Computed values

RPBE on rescaled rev-vdW-DF2 geometries predicts that Cu(110) with one Cu atom 1.2 Å below the surface replaced by H (including vacancy formation, with H sitting at the side of the vacancy) (remark: the same calculation in rev-vdW-DF2 missed its lab check on pure metals; metastable, as a structure with a displaced host atom lies lower) has a substitution energy (H taken from gaseous ½ H2, Cu returned to solid Cu) of 0.89 eV and a segregation energy (from the like site 3.7 Å deep, negative if this site is favored) of -0.42 eV. RPBE on rescaled rev-vdW-DF2 geometries predicts that substitutional Mg at a top-layer Sc site of the Sc-terminated ScSi(010) surface (c shortest, b longest axis (c < a < b)) (remark: the same calculation in rev-vdW-DF2 missed its lab check on pure metals) has a substitution energy (Mg taken from solid Mg, Sc returned to solid Sc) of 1.19 eV.